Computed values

Zr at the Rh/α-Al2O3 coincidence phase boundary, (111) plane of Rh against the Al-terminated (0001) plane of α-Al2O3, substituting on the most open Rh site, one solute atom per 0.75 nm², matched at 3:1 surface cells, rotated by 30°, Al2O3 strained by -2.2% and -2.2% by r²SCAN (remark: not checked against measurements; an idealized interface, with no sites tried inside the Al2O3; the cell's two interfaces act on each other across the thin layer; a lower structure may exist; a lower, rearranged form isn't counted; the host has moments that may be an artifact) => impurity segregation energy with respect to the substitutional position in bulk Rh (negative = attractive) -0.37 eV
W at the coincidence interface between Rh(111) and bilayer graphene, substituting on the most open Rh site, one solute atom per 0.81 nm², matched at 13:16 surface cells, rotated by 13.9°, graphene strained by -1.6% and -1.6% by r2SCAN+rVV10 (remark: not checked against measurements; an idealized interface, with no sites tried inside the graphene) => impurity segregation energy with respect to the substitutional position in bulk Rh (negative = attractive) 0.64 eV